Simulation summary

We ran HISS on a complex of one nitrogen vacancy and 2 fluorine atoms near the interface of Al$_{2}$SiO$_{5}$ on GaN(0001) (interface 1 (Al$_{2}$SiO$_{5}$ on Ga-polar GaN(0001)), 1.5 Å into the GaN) (remark: one site in one model; the defect moves or rebonds away from this site; includes a wider rearrangement of the stack; not checked against measurements) and found that its passivation reaction energy (negative if exothermic) exchanging atoms with F2 molecules (Fermi level at mid-gap of GaN) is -6.22 eV and its passivation reaction energy (negative if exothermic) from 2 HF, releasing H2 (Fermi level at mid-gap of GaN) is -0.14 eV. We ran PBEsol + non-self-consistent spin-orbit coupling on rescaled r2SCAN geometries on a free-standing 0.49 nm thick (100) film of PtAl2 (space group Fm-3m) (3 atomic layers, both faces Al-terminated, 300 K, current along [001]) (remark: not checked against measurements) and found that its ballistic conductance per width (Fermi level shifted by -0.2 eV) is 4.63 G₀/nm, its ballistic conductance per width (Fermi level shifted by -0.1 eV) is 4.73 G₀/nm, its ballistic conductance per width (Fermi level shifted by +0.1 eV) is 4.54 G₀/nm and its ballistic conductance per width (Fermi level shifted by +0.2 eV) is 4.37 G₀/nm. We ran r²SCAN on an O atom (bonded to 1 In, 1 Ga and 1 Zn; 2.79 Å from the defect) at an O vacancy holding two H (charge 0; as two H on metals; the missing O was bonded to 1 In and 2 Ga; nearest metals Ga at 2.0 Å, In at 2.1 Å, Ga at 2.5 Å, In at 3.0 Å and Ga at 3.4 Å) in amorphous indium gallium zinc oxide with an atomic ratio of In:Ga:Zn = 2:3:1 (remark: such values missed their lab check; a learned potential made the glass) and found that its quadrupole coupling C_Q of ¹⁷O is 4.95 MHz and its field-gradient asymmetry η is 0.16. When an O atom (neighbours Ga at 1.89 Å (which has 4 O), Ga at 1.93 Å (4 O), Ga at 1.94 Å (4 O); 2.22 Å from the defect) at an O vacancy (charge +2; the missing O was bonded to 3 Ga; nearest metals Ga at 2.2 Å, Ga at 2.3 Å, Ga at 2.4 Å, Ga at 2.9 Å and Ga at 3.3 Å) in amorphous Ga-Zn oxide (Ga:Zn = 5:1) is calculated with LAK ΔSCF on r2SCAN geometries (remark: not checked against measurements; a learned potential made the glass; without the cell's charged background, about 0.2 eV higher per unit of positive charge), the core-level O 1s binding-energy shift (relative to its element's mean in the defect-free film) is 1.10 eV. When zinc blende AlN with Sb on 8.33% of the cation sites (stress-free, one quasi-random Al44Sb4N48 cell) is calculated with r2SCAN+rVV10 (remark: not checked against measurements), the lattice constant a is 4.426 Å. When gaseous BF3(NH3) (name: amminetrifluoroboron) is calculated with binary-encounter-Bethe (BEB) theory on G0W0 levels//ωB97X-D3(BJ) (remark: not checked against measurements), the electron-impact ionization rate coefficient (Maxwellian electrons, kT = 2 eV) is 2.6e-17 m³/s, the electron-impact ionization rate coefficient (Maxwellian electrons, kT = 3 eV) is 4.1e-16 m³/s, the electron-impact ionization rate coefficient (Maxwellian electrons, kT = 5 eV) is 4.5e-15 m³/s and the electron-impact ionization rate coefficient (Maxwellian electrons, kT = 10 eV) is 3.5e-14 m³/s. When interstitial bromine diffusion in ruthenium silicide RuSi (space group Pm-3m, No. 221) (Br kicks out Si and takes its lattice site en route) is calculated with RPBE + harmonic transition-state theory on rescaled r2SCAN geometries and vibrations (remark: not checked against measurements; the small cell strains the interstitial, raising its energy; the small cell strains the saddle, raising its energy; one saddle of the network is mostly a move of host atoms, with an assumed prefactor; the barrier differs much at the rougher settings that chose the path; most of the impurity would be trapped at vacancies, so a measured diffusivity would be lower), the log10 of the diffusivity in m²/s (100 °C) is -20.9, the log10 of the diffusivity in m²/s (400 °C) is -15.0, the log10 of the diffusivity in m²/s (800 °C) is -12.3, the activation energy of diffusion (Arrhenius slope at 400 °C) is 0.97 eV and the log10 of the diffusion prefactor D0 in m²/s (400 °C) is -7.7. When the aqueous reaction in which the ClO⁻ anion oxidizes the germanium–silicon bond of the SiGe model cluster GeH(SiH$_{3}$)$_{2}$-SiH$_{3}$ (explicit solvation by 3 extra waters, 1 molar etchant, oxidation in more than one elementary step) is calculated with B3LYP-D4/C-PCM (remark: this method missed its lab check; only the oxidant's O transfer was searched, and its Cl transfer may be much faster; ωB97M-V's barriers for Ge and SiGe are far above those from measured etch rates), the Gibbs energy rise at 25 °C (between the two points that set ωB97M-V's barrier) is 53.6 kJ/mol. When the etch step (*Ge)Ge(OH)3 + H2O(g) → *GeH + Ge(OH)4(g) (H2O breaking the last Ge-Ge back bond; once the site has reacted with 2 H2O) on Ge(111):H (1 H per top Ge) (in-plane cell area of 1.25 nm²) is calculated with HSE06-D3(BJ)//r2SCAN+rVV10 with a ωB97M-V cluster correction (remark: r2SCAN+rVV10 missed its lab check on barriers), the activation barrier (from the adsorbed state) is 1.72 eV and the transition-state energy (relative to the separated reactants) is 1.27 eV. When 1L-NbOCl$_{2}$ in the NbOI$_{2}$-type phase (strain of +4% along the halogen-bridged axis, metal-oxygen chain lattice constant held, relaxed from polar initial positions) is calculated with r²SCAN (remark: not checked against measurements), the valence band maximum relative to the vacuum above is -6.146 eV and the conduction band minimum relative to the vacuum above is -5.174 eV. When the aqueous-phase conversion of [Ga(C$_{10}$H$_{12}$N$_{2}$O$_{8}$)]⁻ to [Ga(C$_{10}$H$_{12}$N$_{2}$O$_{8}$)(OH)]²⁻ that consumes H$_{2}$O and liberates H⁺ (ligand, in any protonation state: ethylenediaminetetraacetate) is calculated with ωB97M-V/SMD//B3LYP-D4 with no outer waters and a literature proton hydration energy (remark: this method missed its lab check; the method's mean absolute error on like measurements is 4.1 log units), the pKa at 25 °C is 10.9 and the standard Gibbs energy of reaction at 25 °C is 62.2 kJ/mol. When a Cl atom (in Cl5Si2; bonded to Si; Cl-Si 2.09 Å; one of 2 alike) of reacted Si2Cl6 (split into Cl5Si2 (on Cu) and Cl (on Cu)) on bare Cu(100) slab (adsorbed at a surface density of 0.99 × 10¹⁴ per cm²) is calculated with RPBE ΔSCF on r2SCAN+rVV10 geometries (remark: not checked against measurements; other products may be lower), the core-level Cl 2p3/2 binding-energy shift (relative to Cl bonded to Si in gaseous Si2Cl6, after adding the adsorbate-free surface's work function) is -2.93 eV. We ran rev-vdW-DF2 on an ordered monolayer of the phosphonic acid C18H39O3P (R-PO(OH)2 → RPO3H* + ½ H2, R = octadecyl) on adsorbate-free Al(111) surface (2-molecule cell, 4.15 molecules/nm²) (remark: this kind of calculation missed its lab check) and found that its monolayer thickness (from the uncoated surface's top atom to the molecules', not counting H) is 19.3 Å. When a single Ag impurity atom in a borosilicate glass of composition four B to 15 Si (q = 0, cell-to-cell mean) is calculated with r²SCAN (remark: not checked against measurements; the glass is a bond-switching model), the barrier to migrate 10 Å from its lowest site is 0.39 eV. When the INT2 structure on the aqueous-phase pathway for Si–N scission of SiF$_{3}$-NHBH$_{2}$ (a molecular model of SiBN) by the HF$_{2}$⁻ anion (3 further explicit waters, etchant at 1 mol/L, associative path; at this point: adduct) is calculated with B3LYP-D4/C-PCM, the Si-N distance (bond to the leaving group) is 1.984 Å. We ran r2SCAN ΔSCF on r2SCAN+rVV10 geometries on a surface Zr atom (bonded to 6 O, and to S of the adsorbate; 1.1 Å below the adsorbate-free surface's top heavy atom) beside intact adsorbed BuSH on pristine (-111) facet of m-ZrO$_{2}$ (adsorbed at a surface density of 0.75 × 10¹⁴ per cm²) (remark: its lab check passed, but had no case like this; its calibration, in a metal, may not carry over; at best metastable, as a reacted form is lower; less sure for a transition metal in a compound) and found that its core-level Zr 3d5/2 binding energy (from the vacuum level of the adsorbate-free surface, calibrated to one measured line) is 186.80 eV.